Computed values

Formula & Space group & System & Theory & Remark & Result & measured \\
\hline
SnGe₃S₆Se₂ & R3̄m, #166 & - & PET-OMAD-S (machine-learned potential) & - & incompressibility 48 GPa & - \\
SnSi₃Ge₄ & Pmm2, #25 & neutral Si_Sn center, 32-atom supercell, referenced to the pure elements & DFT (LDA) & - & defect formation enthalpy ΔH_f -0.10 eV & - \\
GaIn₂Te₃ & P3̄m1, #164 & - & PBE+D2 & - & density of states within about 0.4 eV of the Fermi energy 0.401 states/eV per atom & - \\
PdNiPt₆Si₈ & Pm, #6 & - & DFT-r2SCAN & doubtful: it includes the strain energy of another functional's geometry & E_form -0.64 eV per atom & - \\
PtK₂H₄ & I4/mmm, #139 & (100) surface plane, t_film = 14.2 Å & HSE06@PBE & - & electron affinity χ 2.23 eV & - \\
SnSiO₄ & - & (100) slab, around 9 Å in thickness, indices relative to the ordered structure's axes, outermost O exchanged for S & DFT-PBE & - & ⟨d_NN⟩ 1.898 angstrom; thickness d from the bottommost to the topmost atom 9.975 angstrom; first-neighbor distance from a substitutional site to the film's host atoms 2.087 angstrom & - \\
Zr₃Hf₂CN₄ & R3̄m, #166 & Ta_Zr center (site 1 of 2), 11.1% Ta-doped & DFT-PBEsol & - & density of states within about 0.4 eV of the Fermi energy 0.302 states/eV per atom & - \\
Ti₂HfN₂O & I4mm, #107 & (110) surface plane, t_film = 6.5 Å & DFT (LDA) & - & ⟨d_NN⟩ 2.054 angstrom; film thickness (nucleus to nucleus) 4.537 angstrom; separation of the closest pair of atoms 1.952 angstrom & - \\
Al₂B₂N₃P & Cm, #8 & (010) surface plane, t_film = 4.0 Å & DFT-PBE & - & E_surf 1.23 J m-2 & - \\
Zn₂CuIrSc₄ & R3̄m, #166 & Y_Sc center (next to 1 Cu, 3 Ir and 4 Zn), sublattice concentration 1/16 & optB88-vdW & doubtful: the average over energy may be far from the value at the Fermi level itself, and can even change the other way & density of states within about 0.4 eV of the Fermi energy 0.672 states/eV per atom & - \\
Ga₂Sc₃N₅ & C2/m, #12 & - & DFT-PBEsol & - & unit-cell parameter a 10.29 angstrom; unit-cell edge length b 3.109 angstrom; lattice constant c 7.540 angstrom & - \\
HgZn2SeTe2 & Imm2 & (100) surface, 6.4 Å film & HSE06@PBE & - & electron affinity χ 3.64 eV & - \\
Bi3SbTe6 & Cm & - & PBE+D3(BJ) & - & unit-cell parameter a 20.29 angstrom; unit-cell edge length b 4.357 angstrom; lattice constant c 7.553 angstrom; theoretical density 7.590 g/cm^3; ⟨d_NN⟩ 3.068 angstrom; conventional unit cell angle β 97.10 deg & - \\
Ce2O3 & - & (0001) film, about 12 Å thick & DFT-r2SCAN & - & work function φ 2.54 eV & - \\
zinc-blende mercury telluride & - & - & DFT-PBEsol & - & incompressibility 42 GPa & bulk modulus = 44 GPa (cubic ZnS type, mean cation polyhedral modulus, equals crystal's by symmetry) \\
Sn₃HfSe₈ & P3̄m1, #164 & 2D sheet, 3L & optB88-vdW & - & ionization potential (IP) 6.19 eV & - \\